Computed values

half-Heusler NbRhSn, +0.75% axial strain in the [111] direction by r2SCANh -> computed smallest direct gap 1.596 eV
Li₂CaMgBr₄Cl₂ [P1], -1% axial strain in the [010] direction by M11 -> computed smallest direct gap 10.71 eV